Simulation summary

When La2NbIr4Ge3 (space group P-4m2) is calculated with r²SCAN (remark: metallic, and in good metals electrons carry most of the heat), the Pugh ratio (K/G) is 3.13, the longitudinal wave velocity is 4.44 km/s, the transverse speed of sound is 2.10 km/s, the average elastic wave velocity v_m is 2.36 km/s, the Debye temp. is 263 K and the minimal lattice thermal conductivity (k_min) is 0.67 W m-1 K-1.

When Bi1 Ga1 (space group C2/m) is calculated with r2SCAN+rVV10 (remark: metallic, and in good metals electrons carry most of the heat), the Pugh ratio (K/G) is 5.38, the longitudinal wave velocity is 2.75 km/s, the transverse speed of sound is 1.06 km/s, the average elastic wave velocity v_m is 1.20 km/s, the Debye temp. is 121 K and the minimal lattice thermal conductivity (k_min) is 0.31 W m-1 K-1.